Computed values

monoclinic hafnium(IV) oxide, Nb–Sc defect pair (NbHf–ScHf), charge -1, spin 1/2, about C1 symmetry, nucleus: Sc with 7 O at 2.06 to 2.31 Å, part of the defect, 3.85 Å from the atom with the most spin by HSE (remark: not checked against measurements) => quadrupole coupling eQVzz/h of ⁴⁵Sc -8.51 MHz, field-gradient asymmetry η 0.88